DFT results

Q: What does WC give for Co3Ni4 [R3, #146]?
A: The net magnetic moment is 1.06 μB per atom.

Task: estimate the MS2 result for Nb5W4Co [P4/mmm, #123].
Answer: density of states within about 0.2 eV of the Fermi level 0.693 states/eV per atom

Task: estimate the HSE06 hybrid DFT result for ordered Cd0.8Zn0.2Se [I-4, #82] (-2.4% (001) biaxial strain).
Answer: lattice constant a 9.337 Å, lattice constant c 6.249 Å, density 5.547 g/cm³, mean distance to the nearest neighbour 2.553 Å, shortest distance from Zn to its first shell of neighbours 2.466 Å and longest distance from Zn to its first shell of neighbours 2.466 Å

Task: estimate the PET-OMat-S (machine-learned potential) result for ZrNi8 [I4/mmm, #139] (remark: without LO-TO splitting).
Answer: highest zone-center phonon frequency 267 cm⁻¹